formula, space group, case, method, remark, bulk modulus B [GPa], experiment
tetragonal AuZnSr4, P4/mmm, -, PBEsol, -, 22, -
orthorhombic PtMo3Nb2Ta2, Pmmm, -, MACE-MPA-0 (machine-learned potential), -, 248, -
trigonal KInW2O8 (potassium indium tungstate), P-3m1, -, PBEsol, -, 32, -
monoclinic Ga2Nb3TaB2, Cm, -, PBEsol, -, 172, -
trigonal W3SSe5, P3m1, -, rVV10, -, 48, -
cubic TiScBa2O6, Fm-3m, -, PET-OMAD-S (machine-learned potential), -, 144, -
monoclinic WNb3Ta2, Cm, -, HSE06, -, 206, -
tetragonal CuW2Ta2, I4/mmm, -, PBEsol, -, 245, -
monoclinic ZrTe2S, P21/m, -, rVV10, -, 40, -
orthorhombic Bi2Mn, Pnnm, -, PBEsol, not the ground state, 35, -
tetragonal InCuNiPd, I-4m2, -, PBEsol, -, 164, -
rhombohedral Si5C2Ge2Sn, R3m, -, PET-MAD-S 1.6 (machine-learned potential), -, 90, -
tetragonal Sn2Ir3CoSc6, I4mm, -, SevenNet-0 (machine-learned potential), -, 107, -
Ca2La4Pd5Pt, I4/mmm, -, PBEsol, -, 68, -
Sr4MgTe5, R-3m, -, PET-OMAD-S (machine-learned potential), -, 37, -
trigonal Ni2AlCo3, P3m1, -, PET-OMat-S (machine-learned potential), -, 168, -
tetragonal CdCuAgSiS4, I-4, -, MACE-MPA-0 (machine-learned potential), -, 61, -
Pt7Ni2, P-31m, -, SevenNet-0 (machine-learned potential), -, 214, -
orthorhombic PdTiSi, Pnma, -, PET-OMAD-S (machine-learned potential), -, 166, -
NbMo6, R-3m, -, PBEsol, -, 267, -
orthorhombic Mo3CrW2, Amm2, -, PBEsol, -, 291, -
Ni2GaZn, P63/mmc, -, MACE-MPA-0 (machine-learned potential), -, 124, -
rhombohedral AlGa2Y2N5, R3m, -, PET-OMat-S (machine-learned potential), -, 128, -
orthorhombic Ir6Hf3Mg2Li, Immm, -, PBEsol, -, 198, -
tetragonal Ni2PdRuGe2, P4mm, -, PBEsol, -, 209, -
rhombohedral Cd2Mg2NaP3, R-3m, -, PBEsol, -, 45, -
hexagonal Ga3ZnZr3Ge2, P-62m, -, MACE-MPA-0 (machine-learned potential), -, 109, -
orthorhombic MnSb2 (manganese diantimonide), Pnnm, -, PET-OMat-S (machine-learned potential), -, 105, -
CsBr, P63/mmc, started as P63/mmc, r2SCAN, -, 12, "CsBr (cubic, Pm-3m): bulk modulus = 16 GPa (293 K, polycrystalline average calculated from single-crystal elastic data)"
MnCoNiAl, F-43m, -, PET-OMat-S (machine-learned potential), -, 167, -
CdIn2GeSb3As, Cm, -, PET-OMat-S+D3(BJ) (machine-learned potential), -, 45, -
MgGa2Se4, P-42m, -, PBEsol, -, 40, -